GGA-PBEsol gives BC8 germanium a calculated density of 5.780 g cm⁻³, a nearest-neighbor distance averaged over all atoms of 2.454 Å, a cell length a of 6.937 Å and an avg. NN distance at the Ge site (4 neighbors) of 2.483 Å. In experiments on Ge (Ia-3), the density is 5846 kg/m³ (δ, cubic, metastable, decompressed from high pressure) and a = 6.932 Å (BC8, 298 K, metastable, recovered from high pressure, powder X-ray diffraction).
r2SCAN meta-GGA gives tetragonal In2Sc2YN5 [I4mm] a cell length a of 3.300 Å, a lattice constant c of 23.27 Å, a calculated density of 6.273 g cm⁻³ and a nearest-neighbor distance averaged over all atoms of 2.275 Å.
LDA+U gives rhombohedral ScMn2BiO6 [R3] (-2.4% (0001) biaxial strain, out-of-plane dimension fixed) a magnetic moment per atom of 0.80 μ_B/atom.
MACE-MPA-0 (machine-learned potential) gives rhombohedral Sc3GaZn2O8 [R-3m] an enthalpy of formation of -2.76 eV/atom.